According to r2SCAN+rVV10, one N2 molecule in amorphous SiCN:H dielectric whose H atomic fraction is 39% (represented by Si36N22C28H54) (at one cell's bottleneck, centred 1.94 Å from the nearest atom of the undisturbed glass, closest contact N to H 2.20 Å) (remark: the glass is a bond-switching model; a lower path may be missing) has a length of the activated jump of 5.1 Å, a maximum host-atom displacement between the endpoints of the migration step of 1.0 Å, a ΔE‡ for that one hop from the shallower to the deeper site (coarser settings) of 0.39 eV and a single-jump Ea from the more stable side (coarser settings) of 0.59 eV. At the r2SCAN+rVV10 level, one Kr atom in fluorinated silicate glass (SiOF) containing 7 at.% F (Si36F8O68 cell) (at one cell's bottleneck, in a ring of 11 Si and 11 O atoms, centred 1.65 Å from the nearest atom of the undisturbed glass, closest contact Kr to F 2.71 Å) (remark: the glass is a bond-switching model) shows a length of the activated jump of 2.8 Å, a maximum host-atom displacement between the endpoints of the migration step of 1.5 Å, a ΔE‡ for that one hop from the shallower to the deeper site (coarser settings) of 0.15 eV and a single-jump Ea from the more stable side (coarser settings) of 0.38 eV. At the r2SCAN+rVV10 level, one CH4 molecule in amorphous phosphosilicate with a 1:8 phosphorus-to-silicon atom ratio (represented by Si32P4O74) (at one cell's bottleneck, in a ring of 9 Si, 1 P and 10 O atoms, centred 2.12 Å from the nearest atom of the undisturbed glass, closest contact H to O 2.07 Å) (remark: the glass is a bond-switching model) shows a length of the activated jump of 1.9 Å, a maximum host-atom displacement between the endpoints of the migration step of 1.1 Å, a ΔE‡ for that one hop from the shallower to the deeper site (coarser settings) of 0.18 eV and a single-jump Ea from the more stable side (coarser settings) of 0.31 eV. At the r2SCAN+rVV10 level, one Ne atom in amorphous SiCN:H dielectric whose H atomic fraction is 21% (represented by Si46N32C26H28) (at one cell's bottleneck, in a ring of 6 Si, 3 C and 3 N atoms, centred 0.69 Å from the nearest atom of the undisturbed glass, closest contact Ne to H 2.15 Å) (remark: the glass is a bond-switching model; bonds of the glass change) shows a length of the activated jump of 4.2 Å, a maximum host-atom displacement between the endpoints of the migration step of 0.4 Å, a ΔE‡ for that one hop from the shallower to the deeper site (coarser settings) of 1.10 eV and a single-jump Ea from the more stable side (coarser settings) of 1.11 eV. At the r2SCAN+rVV10 level, one Ar atom in amorphous SiO2 (low density) (at one cell's bottleneck, in a ring of 8 Si and 8 O atoms, centred 2.74 Å from the nearest atom of the undisturbed glass, closest contact Ar to O 2.90 Å) (remark: the glass is a bond-switching model) shows a length of the activated jump of 5.2 Å, a maximum host-atom displacement between the endpoints of the migration step of 0.0 Å, a ΔE‡ for that one hop from the shallower to the deeper site (coarser settings) of 0.26 eV and a single-jump Ea from the more stable side (coarser settings) of 0.27 eV. According to r2SCAN+rVV10, one HF molecule in hydrogenated amorphous SiC with 42 atomic percent hydrogen (simulated as Si40C44H60) (at one cell's bottleneck, in a ring of 9 Si and 9 C atoms, centred 1.58 Å from the nearest atom of the undisturbed glass, closest contact H to H 1.51 Å) (remark: the glass is a bond-switching model) has a length of the activated jump of 4.4 Å, a maximum host-atom displacement between the endpoints of the migration step of 1.7 Å, a ΔE‡ for that one hop from the shallower to the deeper site (coarser settings) of 0.76 eV and a single-jump Ea from the more stable side (coarser settings) of 1.10 eV. At the r2SCAN+rVV10 level, one H2 molecule in organosilicate glass (SiCOH) with two methyl groups to three Si (modelled as Si27C18O45H54) (at one cell's bottleneck, centred 1.58 Å from the nearest atom of the undisturbed glass, closest contact H to H 2.11 Å) (remark: the glass is a bond-switching model) shows a length of the activated jump of 3.0 Å, a maximum host-atom displacement between the endpoints of the migration step of 0.7 Å, a ΔE‡ for that one hop from the shallower to the deeper site (coarser settings) of 0.06 eV and a single-jump Ea from the more stable side (coarser settings) of 0.11 eV. According to r2SCAN+rVV10, one N2 molecule in amorphous SiOCN with 11% H (modelled as Si40O40N18C10H14) (at one cell's bottleneck, in a ring of 8 Si, 1 C, 2 N and 5 O atoms, centred 2.14 Å from the nearest atom of the undisturbed glass, closest contact N to H 2.38 Å) (remark: the glass is a bond-switching model; for the intact gas, which may also react with the glass) has a length of the activated jump of 5.3 Å, a maximum host-atom displacement between the endpoints of the migration step of 0.0 Å, a ΔE‡ for that one hop from the shallower to the deeper site (coarser settings) of 0.52 eV and a single-jump Ea from the more stable side (coarser settings) of 0.53 eV. At the r2SCAN+rVV10 level, one H2 molecule in non-crystalline Al2O3 (at one cell's bottleneck, in a ring of 6 Al and 6 O atoms, centred 1.62 Å from the nearest atom of the undisturbed glass, closest contact H to Al 1.91 Å) (remark: a learned potential made the glass) shows a length of the activated jump of 4.7 Å, a maximum host-atom displacement between the endpoints of the migration step of 0.2 Å, a ΔE‡ for that one hop from the shallower to the deeper site (coarser settings) of 0.37 eV and a single-jump Ea from the more stable side (coarser settings) of 2.03 eV. According to r2SCAN+rVV10, one Cl2 molecule in organosilicate glass (SiCOH) with CH2 as a quarter of its bridges (modelled as Si32C16O48H32) (at one cell's bottleneck, in a ring of 8 Si, 1 C and 7 O atoms, centred 1.45 Å from the nearest atom of the undisturbed glass, closest contact Cl to H 2.40 Å) (remark: the glass is a bond-switching model; for the intact gas, which may also react with the glass) has a length of the activated jump of 2.7 Å, a maximum host-atom displacement between the endpoints of the migration step of 1.6 Å, a ΔE‡ for that one hop from the shallower to the deeper site (coarser settings) of 0.16 eV and a single-jump Ea from the more stable side (coarser settings) of 0.59 eV. According to r2SCAN+rVV10, one Ne atom in trigonally bonded (sp²) a-BN (at one cell's bottleneck, in a ring of 6 B and 6 N atoms, centred 1.88 Å from the nearest atom of the undisturbed glass, closest contact Ne to B 2.17 Å) (remark: the glass is a bond-switching model) has a length of the activated jump of 4.7 Å, a maximum host-atom displacement between the endpoints of the migration step of 0.3 Å, a ΔE‡ for that one hop from the shallower to the deeper site (coarser settings) of 1.43 eV and a single-jump Ea from the more stable side (coarser settings) of 2.77 eV. At the r2SCAN+rVV10 level, one He atom in hydrogenated amorphous carbon (a-C:H) with 36% H (modelled as C96H54) (at one cell's bottleneck, in a ring of 21 C atoms, centred 1.48 Å from the nearest atom of the undisturbed glass, closest contact He to H 1.77 Å) (remark: the glass is a bond-switching model) shows a length of the activated jump of 4.7 Å, a maximum host-atom displacement between the endpoints of the migration step of 0.1 Å, a ΔE‡ for that one hop from the shallower to the deeper site (coarser settings) of 0.42 eV and a single-jump Ea from the more stable side (coarser settings) of 0.53 eV. According to r2SCAN+rVV10, one Kr atom in non-crystalline AlN (at one cell's bottleneck, in a ring of 6 Al and 6 N atoms, centred 1.61 Å from the nearest atom of the undisturbed glass, closest contact Kr to Al 2.47 Å) (remark: a learned potential made the glass; bonds of the glass change; a lower path may be missing) has a length of the activated jump of 2.5 Å, a maximum host-atom displacement between the endpoints of the migration step of 1.6 Å, a ΔE‡ for that one hop from the shallower to the deeper site (coarser settings) of 1.78 eV and a single-jump Ea from the more stable side (coarser settings) of 2.74 eV. At the r2SCAN+rVV10 level, one H2 molecule in non-crystalline Ga2O3 (at one cell's bottleneck, in a ring of 5 Ga and 5 O atoms, centred 1.83 Å from the nearest atom of the undisturbed glass, closest contact H to O 1.72 Å) (remark: a learned potential made the glass; bonds of the glass change; for the intact gas, which may also react with the glass) shows a length of the activated jump of 4.2 Å, a maximum host-atom displacement between the endpoints of the migration step of 0.4 Å, a ΔE‡ for that one hop from the shallower to the deeper site (coarser settings) of 1.08 eV and a single-jump Ea from the more stable side (coarser settings) of 1.20 eV. At the r2SCAN+rVV10 level, one He atom in hydrogenated amorphous silicon nitride (SiN:H) with 20% H (modelled as Si44N62H26) (at one cell's bottleneck, in a ring of 10 Si and 10 N atoms, centred 1.69 Å from the nearest atom of the undisturbed glass, closest contact He to H 1.94 Å) (remark: the glass is a bond-switching model) shows a length of the activated jump of 5.2 Å, a maximum host-atom displacement between the endpoints of the migration step of 0.0 Å, a ΔE‡ for that one hop from the shallower to the deeper site (coarser settings) of 0.23 eV and a single-jump Ea from the more stable side (coarser settings) of 0.38 eV. At the r2SCAN+rVV10 level, one Xe atom in silicon oxycarbide (amorphous, 9 at% C, 0 at% H, model formula Si42C10O64) (at one cell's bottleneck, in a ring of 12 Si, 1 C and 11 O atoms, centred 2.75 Å from the nearest atom of the undisturbed glass, closest contact Xe to O 2.95 Å) (remark: the glass is a bond-switching model; the top is approximate, as no saddle converged) shows a length of the activated jump of 6.3 Å, a maximum host-atom displacement between the endpoints of the migration step of 0.0 Å, a ΔE‡ for that one hop from the shallower to the deeper site (coarser settings) of 0.70 eV and a single-jump Ea from the more stable side (coarser settings) of 0.73 eV.